Within r2SCAN, NiAuPb2 (P-3m1) (remark: without LO-TO splitting) is found to have a highest phonon wavenumber at q = 0 (without LO–TO splitting) of 190 cm-1.

Heusler Fe2GaV (-2.25% biaxial strain in the (001) plane, other dimensions held) was studied in r2SCAN (remark: without LO-TO splitting), where its highest phonon wavenumber at q = 0 (without LO–TO splitting) equals 345 cm-1.